Simulation summary

1. NaBaSr2CuSc2O5Te2 [Cmme]: r²SCAN enthalpy of formation -2.64 eV per atom
2. Al2CuF15In2 [P21/c, monoclinic]: r²SCAN+rVV10 maximum magnetic moment on an individual atom 1.17 Bohr magnetons, saturation magnetic polarisation J_s 0.00 T, energy of the lowest non-ferromagnetic order relative to the ferromagnetic state -127 meV per magnetic atom
3. MnGa3 [P42/mnm], (100) surface: r²SCAN surface energy γ 1.11 J/m²
4. Ga7In2Te9 [C2/m, monoclinic], Cd substituting for In (CdIn): the study of a defect (r²SCAN+rVV10, along one configuration coordinate) room-temperature linewidth of the acceptor emission band 0.21 eV, defect electron-phonon coupling strength (Huang-Rhys S) 7.2